Rh in place of one Ti atom 4.7 Å below the Si-terminated C54-TiSi2(111) surface (axes a < b < c) was studied in rev-vdW-DF2 (remark: the clean surface is partly reconstructed), where its z(Rh) − z(top atoms of clean surface) equals -4.77 Å, its Rh displacement from the ideal lattice site equals 0.08 Å, its d$_{min}$(Rh–Si) equals 2.51 Å, its atoms-in-molecules (AIM) charge of rhodium equals -0.76 e and its greatest distance moved by a host atom equals 0.16 Å.
Within rev-vdW-DF2, Rh in place of one Al atom in the top plane of the Al/Ir-terminated IrAl(110) surface is found to have a z(Rh) − z(top atoms of clean surface) of -0.01 Å, a Rh displacement from the ideal lattice site of 0.01 Å, a d$_{min}$(Rh–Ir) of 2.67 Å, a d$_{min}$(Rh–Al) of 2.89 Å, an atoms-in-molecules (AIM) charge of rhodium of -0.12 e and a greatest distance moved by a host atom of 0.11 Å.
the θ-CuAl$_{2}$(001) slab with one Rh atom substituted at the Cu site 1.0 Å below its Al-terminated surface was studied in rev-vdW-DF2, where its z(Rh) − z(top atoms of clean surface) equals -0.93 Å, its Rh displacement from the ideal lattice site equals 0.05 Å, its d$_{min}$(Rh–Al) equals 2.49 Å, its d$_{min}$(Rh–Cu) equals 2.57 Å, its atoms-in-molecules (AIM) charge of rhodium equals -3.35 e and its greatest distance moved by a host atom equals 0.16 Å.